DFT results

crystal & symmetry & theory & remark & formation energy [eV per atom] \\
\hline
ordered HfTa2Si0.5Ge1.5 & Amm2 & MS2 & doubtful: it includes the strain energy of another functional's geometry & -0.52 \\